First-principles data

Formula  System  Method  Remark  ¹⁷O NMR quadrupolar coupling parameter C_Q [MHz]
low-density amorphous InGaZnO₄ (4.75 g/cm³)  O atom (bonded to 1 In and 3 Zn; 3.95 Å from the defect) at interstitial H (charge +1; as a hydroxyl; nearest metals In at 2.6 Å, In at 2.7 Å, Zn at 3.0 Å, Zn at 3.6 Å and Zn at 3.8 Å)  HSE06 on r2SCAN geometries  such values missed their lab check; a learned potential made the glass  -1.87